Calculated properties

Within DFT (r2SCAN), Sr2Ag5In4 [Fmmm] is found to have an average Bader volume of Sr of 21.8 Å3, an average Bader volume of Ag of 25.5 Å3 and an average Bader volume of In of 26.1 Å3. Within r2SCAN+rVV10, Rb3Pu2ZrSe6 [C2/m] is found to have an average Bader volume of Rb of 28.1 Å3, an average Bader volume of Pu of 22.3 Å3, an average Bader volume of Zr of 14.6 Å3 and an average Bader volume of Se of 36.4 Å3.